Relaxed structures from a DFT study of H2O2 adsorbed on Rh(111) precovered with 6.0 Cl per nm²

They can include metastable forms and reference structures, such as a clean host or a free molecule. Learned potentials proposed many of the starting structures, and made any amorphous part.

A slab (Cl6H2O2Rh64), relaxed in rev-vdW-DF2 with the first 32 atoms held:
74
Lattice="10.7803 0 0 -5.3901 9.336 0 0 0 22.5" pbc="T T F"
Rh 0 1.556 6
Rh 2.695 1.556 6
Rh 5.39 1.556 6
Rh 8.085 1.556 6
Rh -1.347 3.89 6
Rh 1.347 3.89 6
Rh 4.043 3.89 6
Rh 6.738 3.89 6
Rh -2.695 6.224 6
Rh 0 6.224 6
Rh 2.695 6.224 6
Rh 5.39 6.224 6
Rh -4.043 8.558 6
Rh -1.348 8.558 6
Rh 1.348 8.558 6
Rh 4.043 8.558 6
Rh 1.347 0.778 8.2
Rh 4.043 0.778 8.2
Rh 6.738 0.778 8.2
Rh 9.433 0.778 8.2
Rh 0 3.112 8.2
Rh 2.695 3.112 8.2
Rh 5.39 3.112 8.2
Rh 8.085 3.112 8.2
Rh -1.347 5.446 8.2
Rh 1.347 5.446 8.2
Rh 4.043 5.446 8.2
Rh 6.738 5.446 8.2
Rh -2.695 7.78 8.2
Rh 0 7.78 8.2
Rh 2.695 7.78 8.2
Rh 5.39 7.78 8.2
Rh 8.08 4.663 10.344
Rh 0.001 0.004 10.358
Rh 5.38 0.003 10.366
Rh -1.337 2.324 10.408
Rh 4.039 2.328 10.405
Rh 6.733 2.337 10.363
Rh 1.349 2.354 10.384
Rh 0 4.671 10.397
Rh 2.687 4.666 10.42
Rh 5.378 4.665 10.391
Rh -4.045 7.005 10.365
Rh -1.355 7.001 10.359
Rh 1.356 7 10.394
Rh 4.033 6.988 10.364
Rh -2.705 9.331 10.399
Rh 2.705 9.329 10.371
Rh 8.126 1.549 12.533
Rh 6.733 3.898 12.533
Rh -2.714 6.202 12.53
Rh 5.373 6.19 12.519
Rh -0.034 6.251 12.54
Rh -4.029 8.53 12.535
Rh 1.365 8.56 12.518
Rh 4.041 8.562 12.537
Rh 0.004 1.582 12.568
Rh 2.711 1.566 12.557
Rh 5.368 1.566 12.551
Rh -1.358 3.882 12.554
Rh 1.32 3.936 12.586
Rh 4.055 3.876 12.576
Rh 2.668 6.243 12.576
Rh -1.377 8.552 12.559
Cl 6.825 0.816 14.398
Cl 8.07 4.532 14.446
Cl 5.276 7.625 14.396
Cl 1.417 1.165 14.521
O 1.05 4.22 14.532
O 2.524 6.397 14.478
Cl -0.754 7.421 14.533
Cl 4.368 3.594 14.822
H 1.982 5.596 14.761
H 1.371 3.422 15.001

A slab (Cl6H2O2Rh64), relaxed in rev-vdW-DF2 with the first 32 atoms held:
74
Lattice="10.7803 0 0 -5.3901 9.336 0 0 0 22.5" pbc="T T F"
Rh 0 1.556 6
Rh 2.695 1.556 6
Rh 5.39 1.556 6
Rh 8.085 1.556 6
Rh -1.347 3.89 6
Rh 1.347 3.89 6
Rh 4.043 3.89 6
Rh 6.738 3.89 6
Rh -2.695 6.224 6
Rh 0 6.224 6
Rh 2.695 6.224 6
Rh 5.39 6.224 6
Rh -4.043 8.558 6
Rh -1.348 8.558 6
Rh 1.348 8.558 6
Rh 4.043 8.558 6
Rh 1.347 0.778 8.2
Rh 4.043 0.778 8.2
Rh 6.738 0.778 8.2
Rh 9.433 0.778 8.2
Rh 0 3.112 8.2
Rh 2.695 3.112 8.2
Rh 5.39 3.112 8.2
Rh 8.085 3.112 8.2
Rh -1.347 5.446 8.2
Rh 1.347 5.446 8.2
Rh 4.043 5.446 8.2
Rh 6.738 5.446 8.2
Rh -2.695 7.78 8.2
Rh 0 7.78 8.2
Rh 2.695 7.78 8.2
Rh 5.39 7.78 8.2
Rh -0.006 0.011 10.374
Rh 8.091 0.004 10.421
Rh 1.357 2.326 10.365
Rh 4.041 2.346 10.366
Rh 6.722 2.322 10.374
Rh 9.429 2.336 10.355
Rh -2.687 4.665 10.388
Rh -0.006 4.67 10.355
Rh 2.682 4.665 10.37
Rh 5.402 4.669 10.376
Rh -1.351 7.02 10.372
Rh 1.352 6.987 10.406
Rh 4.037 7.01 10.366
Rh 6.733 6.988 10.405
Rh -2.709 9.328 10.367
Rh 0.009 9.328 10.369
Rh 0.004 1.555 12.522
Rh 2.687 1.565 12.521
Rh 5.389 1.558 12.526
Rh -1.347 3.897 12.504
Rh 1.358 3.897 12.529
Rh 4.031 3.876 12.526
Rh 2.665 6.223 12.546
Rh 5.417 6.202 12.538
Rh -1.363 8.556 12.518
Rh 8.05 1.554 12.57
Rh 6.731 3.88 12.557
Rh -2.697 6.242 12.575
Rh -0.014 6.248 12.561
Rh 1.376 8.54 12.586
Rh -4.061 8.566 12.56
Rh 4.044 8.592 12.572
Cl 3.981 0.835 14.427
Cl 0.148 3.082 14.42
Cl 3.983 5.363 14.408
Cl 5.411 8.573 14.55
Cl 7.427 2.799 14.581
Cl -1.357 6.287 14.59
O 1.336 8.152 14.779
H 0.419 7.868 15.014
H 6.941 0.667 15.309
O 1.616 9.164 15.827

A slab (Cl6H2O2Rh64), relaxed in rev-vdW-DF2 with the first 32 atoms held:
74
Lattice="10.7803 0 0 -5.3901 9.336 0 0 0 22.5" pbc="T T F"
Rh 0 1.556 6
Rh 2.695 1.556 6
Rh 5.39 1.556 6
Rh 8.085 1.556 6
Rh -1.347 3.89 6
Rh 1.347 3.89 6
Rh 4.043 3.89 6
Rh 6.738 3.89 6
Rh -2.695 6.224 6
Rh 0 6.224 6
Rh 2.695 6.224 6
Rh 5.39 6.224 6
Rh -4.043 8.558 6
Rh -1.348 8.558 6
Rh 1.348 8.558 6
Rh 4.043 8.558 6
Rh 1.347 0.778 8.2
Rh 4.043 0.778 8.2
Rh 6.738 0.778 8.2
Rh 9.433 0.778 8.2
Rh 0 3.112 8.2
Rh 2.695 3.112 8.2
Rh 5.39 3.112 8.2
Rh 8.085 3.112 8.2
Rh -1.347 5.446 8.2
Rh 1.347 5.446 8.2
Rh 4.043 5.446 8.2
Rh 6.738 5.446 8.2
Rh -2.695 7.78 8.2
Rh 0 7.78 8.2
Rh 2.695 7.78 8.2
Rh 5.39 7.78 8.2
Rh 2.694 0.012 10.365
Rh 8.081 0.003 10.356
Rh 1.334 2.333 10.371
Rh 4.054 2.335 10.375
Rh 6.746 2.33 10.388
Rh 9.427 2.339 10.356
Rh -2.698 4.688 10.374
Rh 0.003 4.657 10.412
Rh 2.689 4.676 10.367
Rh 5.386 4.654 10.405
Rh -1.341 6.994 10.368
Rh 1.356 7.005 10.414
Rh 4.038 7.014 10.373
Rh 6.723 6.994 10.368
Rh -5.381 9.331 10.364
Rh -0.016 9.324 10.371
Rh 2.685 1.543 12.524
Rh 0.01 1.567 12.53
Rh 8.086 1.563 12.506
Rh 4.071 3.866 12.537
Rh -2.711 6.222 12.523
Rh -4.054 8.57 12.52
Rh -1.351 8.563 12.522
Rh 4.048 8.559 12.52
Rh 5.388 1.544 12.562
Rh -1.359 3.923 12.567
Rh 1.316 3.892 12.552
Rh 6.736 3.907 12.57
Rh 0.031 6.21 12.583
Rh 5.369 6.232 12.561
Rh 2.699 6.256 12.571
Rh 1.317 8.558 12.566
Cl 9.576 0.751 14.423
Cl 2.66 3.019 14.407
Cl -2.784 7.838 14.411
Cl 6.048 0.396 14.575
Cl 8.068 3.942 14.596
Cl 4.054 6.247 14.564
O -0.024 6.4 14.775
H 0.734 6.971 15.037
H -0.625 4.776 15.544
O 0.268 5.192 15.595

A slab (Cl6H2O2Rh64), relaxed in rev-vdW-DF2 with the first 32 atoms held:
74
Lattice="10.7803 0 0 -5.3901 9.336 0 0 0 22.5" pbc="T T F"
Rh 0 1.556 6
Rh 2.695 1.556 6
Rh 5.39 1.556 6
Rh 8.085 1.556 6
Rh -1.347 3.89 6
Rh 1.347 3.89 6
Rh 4.043 3.89 6
Rh 6.738 3.89 6
Rh -2.695 6.224 6
Rh 0 6.224 6
Rh 2.695 6.224 6
Rh 5.39 6.224 6
Rh -4.043 8.558 6
Rh -1.348 8.558 6
Rh 1.348 8.558 6
Rh 4.043 8.558 6
Rh 1.347 0.778 8.2
Rh 4.043 0.778 8.2
Rh 6.738 0.778 8.2
Rh 9.433 0.778 8.2
Rh 0 3.112 8.2
Rh 2.695 3.112 8.2
Rh 5.39 3.112 8.2
Rh 8.085 3.112 8.2
Rh -1.347 5.446 8.2
Rh 1.347 5.446 8.2
Rh 4.043 5.446 8.2
Rh 6.738 5.446 8.2
Rh -2.695 7.78 8.2
Rh 0 7.78 8.2
Rh 2.695 7.78 8.2
Rh 5.39 7.78 8.2
Rh 2.685 -0.001 10.357
Rh 8.081 0.013 10.368
Rh -1.334 2.332 10.368
Rh 1.358 2.329 10.389
Rh 4.032 2.35 10.372
Rh 6.724 2.333 10.368
Rh -2.696 4.677 10.361
Rh -0.011 4.662 10.395
Rh 2.685 4.68 10.402
Rh 5.401 4.665 10.371
Rh -4.044 7.006 10.43
Rh -1.358 7.02 10.375
Rh 1.338 6.989 10.371
Rh 4.046 6.996 10.363
Rh 0.006 9.331 10.365
Rh 5.374 9.322 10.373
Rh -0.001 1.539 12.546
Rh 8.075 1.543 12.525
Rh 2.7 1.593 12.521
Rh 5.401 1.564 12.526
Rh -1.331 3.873 12.517
Rh 6.734 3.889 12.525
Rh 2.658 6.212 12.529
Rh -1.351 8.564 12.521
Rh 1.335 8.571 12.523
Rh 4.038 8.561 12.527
Rh 1.337 3.894 12.589
Rh 4.045 3.908 12.56
Rh -0.021 6.234 12.559
Rh 5.418 6.2 12.571
Rh -2.691 6.263 12.576
Rh -4.083 8.55 12.58
Cl 4.11 0.854 14.422
Cl 8.097 3.022 14.414
Cl 2.605 7.837 14.416
Cl 0.601 0.421 14.589
Cl 4.766 5.004 14.554
Cl -1.284 6.316 14.595
O 0.985 3.676 14.73
H 1.381 2.842 15.076
O 1.53 4.675 15.696
H 0.745 5.269 15.722

A slab (Cl6H2O2Rh64), relaxed in rev-vdW-DF2 with the first 32 atoms held:
74
Lattice="10.7803 0 0 -5.3901 9.336 0 0 0 22.5" pbc="T T F"
Rh 0 1.556 6
Rh 2.695 1.556 6
Rh 5.39 1.556 6
Rh 8.085 1.556 6
Rh -1.347 3.89 6
Rh 1.347 3.89 6
Rh 4.043 3.89 6
Rh 6.738 3.89 6
Rh -2.695 6.224 6
Rh 0 6.224 6
Rh 2.695 6.224 6
Rh 5.39 6.224 6
Rh -4.043 8.558 6
Rh -1.348 8.558 6
Rh 1.348 8.558 6
Rh 4.043 8.558 6
Rh 1.347 0.778 8.2
Rh 4.043 0.778 8.2
Rh 6.738 0.778 8.2
Rh 9.433 0.778 8.2
Rh 0 3.112 8.2
Rh 2.695 3.112 8.2
Rh 5.39 3.112 8.2
Rh 8.085 3.112 8.2
Rh -1.347 5.446 8.2
Rh 1.347 5.446 8.2
Rh 4.043 5.446 8.2
Rh 6.738 5.446 8.2
Rh -2.695 7.78 8.2
Rh 0 7.78 8.2
Rh 2.695 7.78 8.2
Rh 5.39 7.78 8.2
Rh 5.391 0.005 10.343
Rh -1.336 2.331 10.376
Rh 4.036 2.34 10.392
Rh 6.731 2.332 10.362
Rh 1.351 2.354 10.374
Rh -0.011 4.669 10.386
Rh 2.686 4.665 10.417
Rh 5.392 4.666 10.404
Rh 8.076 4.674 10.363
Rh -4.044 7.01 10.396
Rh -1.35 7.011 10.364
Rh 1.35 6.989 10.395
Rh 4.028 6.987 10.375
Rh -2.706 9.334 10.375
Rh 2.707 9.331 10.403
Rh 5.385 9.331 10.358
Rh 8.11 1.52 12.533
Rh 0.002 1.565 12.543
Rh 2.709 1.585 12.524
Rh 5.377 1.556 12.535
Rh -1.34 3.872 12.52
Rh 6.723 3.895 12.544
Rh -0.025 6.246 12.547
Rh 5.387 6.192 12.546
Rh -4.022 8.543 12.547
Rh -1.344 8.583 12.532
Rh 1.343 8.572 12.548
Rh 1.338 3.905 12.586
Rh 4.066 3.886 12.583
Rh -2.702 6.245 12.558
Rh 2.649 6.245 12.571
Rh 4.021 8.55 12.56
Cl 5.435 0.063 14.442
Cl 1.424 0.986 14.432
Cl 8.054 3 14.399
O 2.235 6.466 14.438
Cl -1.412 6.171 14.528
Cl 5.114 7.541 14.459
O 1.185 4.054 14.556
H 1.781 5.607 14.714
H 1.951 3.572 14.94
Cl 4.357 3.693 14.854
